Computed values

According to r2SCAN, VSr5Sb4 (P1, No. 1) has an energy above competing phases of 45 meV/atom, a cohesive energy of 3.47 eV/atom and a states at Fermi level of 0.17 per eV per atom.
At the r2SCAN level, Fe2AcGe2 (I4/mmm, No. 139) shows an energy above competing phases of 74 meV/atom and a states at Fermi level of 0.53 per eV per atom.
At the r2SCAN+rVV10 level, BeMn6Nb6Ge5 (P-62m, No. 189) shows an energy above competing phases of -10 meV/atom and a states at Fermi level of 0.22 per eV per atom.
At the r2SCAN+U level, Na7TaMo4Tc3O24 (P1) shows an energy above competing phases of 50 meV/atom.
At the r2SCAN level, Cs7(CN)Br6 (P1) shows an energy above competing phases of 21 meV/atom.
At the r2SCAN level, RuTiYO6 (P-31c, No. 163) shows an energy above competing phases of 0 meV/atom.
At the r2SCAN+rVV10 level, Ti2CO2 (Pmn21, No. 31) shows an energy above competing phases of 70 meV/atom, a cohesive energy of 7.03 eV/atom and a states at Fermi level of 0.06 per eV per atom.
At the r2SCAN level, Nb2CoC2 (I4/mmm) shows an energy above competing phases of 22 meV/atom and a states at Fermi level of 0.27 per eV per atom.